Compound, Case, Theory, Remark, Quadrupole coupling C_Q of ¹¹⁵In [MHz], Field-gradient asymmetry η
non-crystalline InGaZnO4, "In atom (bonded to 6 O; 2.71 Å from the defect) at interstitial H (charge -1; as H on metal; nearest metals Ga at 1.6 Å, Ga at 2.6 Å, In at 2.7 Å, Zn at 2.9 Å and Ga at 3.0 Å)", DFT-r2SCAN, "such values missed their lab check, which had only other elements; a learned potential made the glass; usually not the lowest form at this charge", 182, 0.86